| formula | symmetry | functional | result | experiment |
|---|---|---|---|---|
| Tl2Sn2S5 | C2/c | PBE | density 5.35 g/cm³; energy above competing phases 0 meV/atom; cohesive energy 3.25 eV/atom | density = 5.73 g/cm³ (monoclinic, calculated from lattice parameters, X-ray) |
| Co3 Mn7 O16 | Pm, no. 6 | r²SCAN+U | density 5.11 g/cm³ | - |
| As1 Ca1 Y1 | Pnma, no. 62 | PBE | density 4.21 g/cm³; energy above competing phases 217 meV/atom; cohesive energy 3.85 eV/atom; states at Fermi level 0.48 per eV per atom | - |
| ordered Ba₀.₅Sr₀.₅O | P6₃/mmc, no. 194 | PBE | density 5.47 g/cm³; cohesive energy 4.97 eV/atom | - |
| Co1 F6 Pb1 | R-3, no. 148 | PBEsol | density 5.66 g/cm³; states at Fermi level 0.81 per eV per atom | - |
| ZrPtGa | P-62c | PBE | density 11.06 g/cm³; energy above competing phases -105 meV/atom; cohesive energy 5.77 eV/atom; states at Fermi level 0.41 per eV per atom | - |
| Li1 Lu1 Te2 | P-3m1, no. 164 | r²SCAN | density 6.53 g/cm³; energy above competing phases 25 meV/atom; cohesive energy 4.04 eV/atom | - |
| Cl2 Cr1 | P2₁/m, no. 11 | r²SCAN+U+rVV10 | density 2.91 g/cm³; energy above competing phases 57 meV/atom | Cl2 Cr1 (Pnnm): density = 2.88 g/cm³ (298 K) |